Calculated properties

formula, space group, case, theory, remark, result
Mo3Se3I, R-3, "neutral antisite Se on the I sublattice (Se_I), relative to the pure elements, supercell of 28 atoms", LDA, doubtful: it includes the strain energy of another functional's geometry, formation energy 0.62 eV
Hf3Zr4N7, R3, "Se atom occupying a N lattice site (Se_N) (site 2 of 3), 1/14 substitution", PBEsol, -, density of states N(E) averaged over approximately EF ± 0.4 eV 0.344 states/eV per atom
Nb7Ir6, R-3m, "neutral Ir vacancy (V_Ir), Ir-rich limit, 52-atom supercell", PBEsol, -, formation energy 2.86 eV
MgCdHgTe3, Cm, "Al atom occupying a Hg lattice site (Al_Hg), 1/6 substitution", r2SCAN+SOC, doubtful: it includes the strain energy of another functional's geometry, substitution energy E_sub 0.16 eV
Co5Ga6, Immm, -, r2SCAN, -, a 4.016 Å; unit-cell parameter b 5.578 Å; lattice constant c 12.04 Å; ρ 8.781 g cm⁻³; average nearest-neighbor distance 2.432 Å; shortest interatomic contact 2.420 Å
Co3Ni5, Cmmm, -, PBEsol, -, density of states N(E) averaged over approximately EF ± 0.4 eV 1.232 states/eV per atom; spin polarization P close to the Fermi level -70.24 %; largest atomic spin magnetic moment 1.717 μ_B
strontium copper oxychloride, I4/mmm, "I atom occupying a Cl lattice site (I_Cl), 1/10 substitution", rev-vdW-DF2, doubtful: it includes the strain energy of another functional's geometry, substitution energy E_sub 1.63 eV
TiCu3, P63/mmc, "Mn substituting for Cu, 1 in 18", PBEsol, -, density of states N(E) averaged over approximately EF ± 0.4 eV 0.811 states/eV per atom
CaHBr2, P-1, "I atom occupying a Br lattice site (I_Br) (site 2 of 2), 1/16 substitution", WC, doubtful: it includes the strain energy of another functional's geometry, substitution energy E_sub 0.55 eV
pyrochlore Y2V2O7, -, "Sc atom occupying a vanadium lattice site (Sc_V), 1/8 substitution", r2SCAN, -, spin polarization P close to the Fermi level 99.94 %; total spin moment ms of the cell 6 μ_B; largest atomic spin magnetic moment 0.863 μ_B
CrNi2, I4/mmm, "(001)-oriented surface, d_slab = 21.3 Å", LDA, -, E_vac − EF 4.34 eV
CoNi3Al3, Imm2, -, r2SCAN, -, a 2.687 Å; unit-cell parameter b 3.446 Å; lattice constant c 18.12 Å; ρ 6.254 g cm⁻³; average nearest-neighbor distance 2.441 Å; shortest interatomic contact 2.408 Å